Crystal	Case	Functional	Result
first TS on the Mo–O cleavage pathway for F⁻ attack on the MoO3 model cluster MoO2(OH)-OMoO2OH in aqueous solution	2 further explicit waters, etchant at 1 mol/L, a path on which the metal first binds the new group; at this point: Mo-F forms and H transfer	B3LYP-D4/C-PCM	Mo-O distance (bond to the leaving group) 1.847 Å; magnitude of the imaginary frequency 91 cm-1; Mo-F distance (forming bond) 2.975 Å; angle between the forming bond and the bond to the leaving group 79 degrees
first transition state encountered when HF and H3O⁺ jointly cleave the Mo-O bond of MoO2(OH)-OMoO2OH (a cluster representing MoO3) in aqueous solution	3 further explicit waters, etchant at 1 mol/L, its parts already together, a path on which the metal first binds the new group; at this point: Mo-F forms	B3LYP-D4/C-PCM	Mo-O distance (bond to the leaving group) 1.868 Å; magnitude of the imaginary frequency 50 cm-1; Mo-F distance (forming bond) 3.088 Å; angle between the forming bond and the bond to the leaving group 75 degrees
second transition state of Mo-O bond rupture in the wet etching of MoO3 by aqueous H2PO4⁻ (cluster model MoO2(OH)-OMoO2OH)	3 further explicit waters, etchant at 1 mol/L, a path on which the metal first binds the new group; at this point: H transfer	B3LYP-D4/C-PCM	Mo-O distance (bond to the leaving group) 2.224 Å; magnitude of the imaginary frequency 286 cm-1
TS of H3O⁺-assisted aqueous acid hydrolysis of the Mo–O bond in the MoO2(OH)–OMoO2OH cluster model of MoO3	6 further explicit waters, etchant at 1 mol/L, hydrolysis; at this point: Mo-O breaks	B3LYP-D4/C-PCM	Mo-O distance (bond to the leaving group) 2.614 Å; magnitude of the imaginary frequency 77 cm-1
product complex of the gas-phase protolysis MoO2(acac)2 + HCl → MoO2(acac)Cl + Hacac	singlet; Hacac: acetylacetone (enol), acac: acetylacetonate	ωB97X-D3(BJ)	Mo-O distance (bond that the reaction breaks) 2.42 Å; Mo-O Mayer bond order (bond that the reaction breaks) 0.16; H-Cl distance (bond that the reaction breaks) 4.22 Å; H-Cl Mayer bond order (bond that the reaction breaks) 0.00; Mo-Cl distance (bond that the reaction forms) 2.32 Å; Mo-Cl Mayer bond order (bond that the reaction forms) 0.97
intermediate that forms as HF cleaves the Mo–O bond of an aqueous MoO2(OH)-OMoO2OH cluster representing MoO3	no further explicit waters, etchant at 1 mol/L, a path on which the metal first binds the new group; at this point: with the bond whole and a new group other than water on the metal	B3LYP-D4/C-PCM	Mo-O distance (bond to the leaving group) 1.908 Å; Mo-F distance (new bond) 1.903 Å; angle between the new bond and the bond to the leaving group 138 degrees
gas-phase reaction MoO2(acac)2 + cyclo[NHSiH2NHSiH2] → MoO2(NHSiH2NHSiH2OC(CH3)(CHC(O)(CH3)))(acac)	second reactant: a molecular model of a silazane ring of two Si; surface modeled: silicon nitride; acac: acetylacetonate	ωB97X-D3(BJ)	Mo-O distance (reacting bond in the first reactant) 2.00 Å; Mo-O Mayer bond order (reacting bond in the first reactant) 0.95; Hirshfeld charge on the Mo in the first reactant 0.93 e